| compound | symmetry | functional | result |
|---|---|---|---|
| Ta3Nb2Mo | Cmmm | PET-OMAD-S (machine-learned potential) | formation enthalpy -0.1 eV atom⁻¹ |
| pyrite-type GeN2 | - | GGA-PBEsol | mean atomic volume 9 Å^3/atom |